Computed values

| compound | system | functional | remark | energy relative to the wurtzite-type (B4) structure [meV per formula unit] |
|---|---|---|---|---|
| layered hexagonal (held flat) AlN with Sr on 8.33% of the cation sites and Ge on 8.33% of the cation sites | stress-free, one quasi-random Al40Sr4Ge4N48 cell | DFT-LDA | not checked against measurements | 274.5 |
| layered hexagonal AlN alloyed with Ga and Gd (12.5% and 12.5% of the cation sublattice, respectively), flat layers imposed | no applied stress, one SQS realization with cell contents Al$_{36}$Ga$_{6}$Gd$_{6}$N$_{48}$ | r2SCAN meta-GGA | not checked against measurements | 275.1 |
| cubic rocksalt (B1) Al$_{0.67}$Sc$_{0.33}$N with magnesium and silicon substituting 2.08% and 2.08% of the cations, respectively | no applied stress, one SQS realization with cell contents Al$_{30}$Sc$_{16}$SiMgN$_{48}$ | r2SCAN+rVV10 | this method missed its lab check | 107.5 |
| magnesium and zirconium co-doped zinc blende AlN, 12.5 at.% Mg and 12.5 at.% Zr on the cation sublattice | no applied stress, one SQS realization with cell contents Al$_{36}$Mg$_{6}$Zr$_{6}$N$_{48}$ | r2SCAN+rVV10 | not checked against measurements | 117.5 |
| zinc blende Al0.75Sc0.25N with Zn on 8.33% of the cation sites and Hf on 8.33% of the cation sites | stress-free, one quasi-random Al28Sc12Hf4Zn4N48 cell | DFT-LDA | not checked against measurements | 98.1 |
| layered hexagonal GaN alloyed with Be and Si (12.5% and 12.5% of the cation sublattice, respectively), flat layers imposed | no applied stress, one SQS realization with cell contents Ga$_{36}$Be$_{6}$Si$_{6}$N$_{48}$ | r2SCAN meta-GGA | not checked against measurements | 471.6 |
| cubic rocksalt (B1) GaN with lithium and titanium substituting 4.17% and 8.33% of the cations, respectively | no applied stress, one SQS realization with cell contents Ga$_{42}$Ti$_{4}$Li$_{2}$N$_{48}$ | HSE06 on r2SCAN+rVV10 geometries | the same calculation in r2SCAN+rVV10 missed its lab check | 757.0 |
| Cr-substituted GaN in the layered hexagonal phase, kept flat, with Cr at 4.17% cation-site occupancy | no applied stress, one SQS realization with cell contents Ga$_{46}$Cr$_{2}$N$_{48}$ | DFT (PBEsol) | not checked against measurements | 428.5 |
| layered hexagonal (held flat) Al0.75Sc0.25N with C on 4.17% of the anion sites and O on 4.17% of the anion sites | stress-free, one quasi-random Al36Sc12C2N44O2 cell | HSE06 on r2SCAN+rVV10 geometries | not checked against measurements | 110.8 |
| zinc blende Al0.75Sc0.25N with P on 4.17% of the anion sites | stress-free, one quasi-random Al36Sc12P2N46 cell | DFT (PBEsol) | not checked against measurements | 96.5 |
| cubic rocksalt (B1) AlN with calcium and germanium substituting 25% and 25% of the cations, respectively | no applied stress, one SQS realization with cell contents Al$_{24}$Ca$_{12}$Ge$_{12}$N$_{48}$ | DFT (PBEsol) | the same calculation in r2SCAN+rVV10 missed its lab check | 294.5 |
| layered hexagonal (held flat) AlN with Li on 8.33% of the cation sites and V on 8.33% of the cation sites | stress-free, one quasi-random Al40Li4V4N48 cell | r2SCAN meta-GGA | not checked against measurements; a structure has almost no gap, so the k-mesh may be too coarse | 81.6 |
| indium and yttrium co-doped zinc blende AlN, 16.7 at.% In and 16.7 at.% Y on the cation sublattice | no applied stress, one SQS realization with cell contents Al$_{32}$In$_{8}$Y$_{8}$N$_{48}$ | HSE06 on r2SCAN+rVV10 geometries | not checked against measurements | 52.9 |
| zincblende GaN with 8.33% Cr cation substitution | no applied stress, one SQS realization with cell contents Ga$_{44}$Cr$_{4}$N$_{48}$ | r2SCAN+rVV10 | not checked against measurements | 2.2 |
| (Hf, C)-codoped rock-salt Al$_{0.67}$Sc$_{0.33}$N with 8.33% of the cations replaced by Hf and 8.33% of the anions by C | no applied stress, one SQS realization with cell contents Al$_{28}$Sc$_{16}$Hf$_{4}$C$_{4}$N$_{44}$ | r2SCAN+rVV10 | this method missed its lab check | 79.7 |
| cubic rocksalt (B1) GaN with lithium and silicon substituting 4.17% and 8.33% of the cations, respectively | no applied stress, one SQS realization with cell contents Ga$_{42}$Si$_{4}$Li$_{2}$N$_{48}$ | DFT (PBEsol) | the same calculation in r2SCAN+rVV10 missed its lab check | 776.1 |
| zincblende Al$_{0.75}$Sc$_{0.25}$N with 2.08% of the anion sites occupied by P | no applied stress, one SQS realization with cell contents Al$_{36}$Sc$_{12}$PN$_{47}$ | r2SCAN+rVV10 | not checked against measurements | 99.6 |
| cubic rocksalt (B1) GaN with magnesium and tin substituting 8.33% and 8.33% of the cations, respectively | no applied stress, one SQS realization with cell contents Ga$_{40}$Mg$_{4}$Sn$_{4}$N$_{48}$ | r2SCAN+rVV10 | this method missed its lab check | 709.3 |
| sodium and boron co-doped zinc blende ZnO, 4.17 at.% Na and 4.17 at.% B on the cation sublattice | no applied stress, one SQS realization with cell contents Zn$_{44}$Na$_{2}$B$_{2}$O$_{48}$ | r2SCAN meta-GGA | not checked against measurements | 23.9 |
| cubic rocksalt (B1) Al$_{0.67}$Sc$_{0.33}$N with magnesium and titanium substituting 4.17% and 4.17% of the cations, respectively | no applied stress, one SQS realization with cell contents Al$_{28}$Sc$_{16}$Ti$_{2}$Mg$_{2}$N$_{48}$ | HSE06 on r2SCAN+rVV10 geometries | the same calculation in r2SCAN+rVV10 missed its lab check | 71.0 |
| rock salt AlN with Be on 25% of the cation sites and Sn on 25% of the cation sites | stress-free, one quasi-random Al24Be12Sn12N48 cell | HSE06 on r2SCAN+rVV10 geometries | the same calculation in r2SCAN+rVV10 missed its lab check | 453.8 |
| zinc blende AlN with Mg on 6.25% of the cation sites and Mo on 2.08% of the cation sites | stress-free, one quasi-random Al44Mg3MoN48 cell | r2SCAN+rVV10 | not checked against measurements | 40.2 |
| rock salt AlN with As on 4.17% of the anion sites | stress-free, Al48N46As2 cell | HSE06 on r2SCAN+rVV10 geometries | the same calculation in r2SCAN+rVV10 missed its lab check | 421.9 |
| cubic rocksalt (B1) GaN with zinc and tungsten substituting 6.25% and 2.08% of the cations, respectively | no applied stress, one SQS realization with cell contents Ga$_{44}$Zn$_{3}$WN$_{48}$ | HSE06 on r2SCAN+rVV10 geometries | the same calculation in r2SCAN+rVV10 missed its lab check | 880.5 |
| cubic rocksalt (B1) AlN with beryllium and zirconium substituting 16.7% and 16.7% of the cations, respectively | no applied stress, one SQS realization with cell contents Al$_{32}$Be$_{8}$Zr$_{8}$N$_{48}$ | r2SCAN meta-GGA | the same calculation in r2SCAN+rVV10 missed its lab check | 276.4 |
| rs-GaN with 16.7 cation% Cr | no applied stress, one SQS realization with cell contents Ga$_{40}$Cr$_{8}$N$_{48}$ | DFT (PBEsol) | the same calculation in r2SCAN+rVV10 missed its lab check; an electronic state is unsure | 532.3 |
| cubic rocksalt (B1) ZnO with lithium and aluminum substituting 16.7% and 16.7% of the cations, respectively | no applied stress, one SQS realization with cell contents Zn$_{32}$Li$_{8}$Al$_{8}$O$_{48}$ | r2SCAN meta-GGA | the same calculation in r2SCAN+rVV10 missed its lab check | 76.1 |
| cubic rocksalt (B1) GaN with beryllium and hafnium substituting 8.33% and 8.33% of the cations, respectively | no applied stress, one SQS realization with cell contents Ga$_{40}$Be$_{4}$Hf$_{4}$N$_{48}$ | HSE06 on r2SCAN+rVV10 geometries | the same calculation in r2SCAN+rVV10 missed its lab check | 751.3 |
| layered hexagonal GaN alloyed with Be and Sn (8.33% and 8.33% of the cation sublattice, respectively), flat layers imposed | no applied stress, one SQS realization with cell contents Ga$_{40}$Be$_{4}$Sn$_{4}$N$_{48}$ | HSE06 on r2SCAN+rVV10 geometries | not checked against measurements | 424.3 |
| h-BN-like Zn$_{0.67}$Mg$_{0.33}$O with 2.08% Zr and 2.08% compensating vacancies on the cation sublattice, constrained to be planar | no applied stress, one SQS realization with cell contents Zn$_{30}$Mg$_{16}$ZrO$_{48}$ | DFT-LDA | not checked against measurements | 25.1 |
| rock salt GaN with Be on 8.33% of the cation sites and Ge on 8.33% of the cation sites | stress-free, one quasi-random Ga40Be4Ge4N48 cell | HSE06 on r2SCAN+rVV10 geometries | the same calculation in r2SCAN+rVV10 missed its lab check | 926.3 |
| beryllium and hafnium co-doped zinc blende AlN, 8.33 at.% Be and 8.33 at.% Hf on the cation sublattice | no applied stress, one SQS realization with cell contents Al$_{40}$Be$_{4}$Hf$_{4}$N$_{48}$ | HSE06 on r2SCAN+rVV10 geometries | not checked against measurements | 48.9 |